Computed values

| Compound | Space group | System | Functional | Remark | Result |
|---|---|---|---|---|---|
| monoclinic ZrO2 | P21/c, #14 | O–Nb defect pair (O_i–Nb_Zr), charge 0, spin 1/2, about C1 symmetry, nucleus: Nb with 7 O at 1.92 to 2.39 Å, part of the defect, 3.72 Å from the atom with the most spin | HSE06 | not checked against measurements; this charge is never the stable one | quadrupole coupling eQVzz/h of ⁹³Nb -83.1 MHz; field-gradient asymmetry η 0.56 |
| 4H-SiC | - | substitutional Nb on the Si site (NbSi), 4H polytype, charge -1, spin 1, on the quasi-cubic site of Si, about C3v symmetry, nucleus: Nb with 5 C at 2.08 to 2.78 Å, part of the defect and with the most spin | HSE06 | not checked against measurements | quadrupole coupling eQVzz/h of ⁹³Nb -23.6 MHz; field-gradient asymmetry η 0.00 |
| m-HfO2 | - | Nb–C defect pair (NbHf–CO), charge +2, spin 1/2, on the O site with 3 Hf at a mean 2.08 Å, about C1 symmetry, nucleus: Nb with 6 O at 1.99 to 2.19 Å and 1 C at 2.02 Å, part of the defect, 2.02 Å from the atom with the most spin | HSE06 | not checked against measurements | quadrupole coupling eQVzz/h of ⁹³Nb 121 MHz; field-gradient asymmetry η 0.50 |
| MgO | Fm-3m, #225 | substitutional Nb on the Mg site (NbMg), charge 0, spin 3/2, about Oh symmetry, nucleus: Nb with 6 O at 2.21 Å, part of the defect and with the most spin | HSE06 | not checked against measurements | quadrupole coupling eQVzz/h of ⁹³Nb 0.00 MHz |